Computed values

Compound, Space group, Case, Functional, Remark, Result
NiO₁₀Te₂V₂, #2, -, hybrid DFT (HSE06), -, calculated largest E_g near the Fermi energy 2.586 eV; calculated highest occupied to lowest unoccupied eigenvalue gap 2.586 eV; largest local magnetic moment (spin contribution) 1.702 μB
MgMnC2O6, R-3, "Cu substituting for Mn, 1 in 4", DFT (r2SCAN), "doubtful: the moment doesn't fit the electron count, so bands are partly filled on this k-mesh", calculated largest E_g near the Fermi energy 3.500 eV; calculated highest occupied to lowest unoccupied eigenvalue gap 0.000 eV